Calculated properties

| crystal | symmetry | system | functional | substitution energy [eV] |
|---|---|---|---|---|
| bismuth oxyselenide (Bi$_2$O$_2$Se) | I4/mmm, tetragonal | Se-site Te, 1-in-5 replacement | DFT-PBEsol | 0.51 |
| ordered In$_{0.5}$Al$_{0.5}$As$_{0.75}$Sb$_{0.25}$ | P3m1, trigonal | Sb-site S, 1-in-4 replacement | DFT-HSE06 | -0.11 |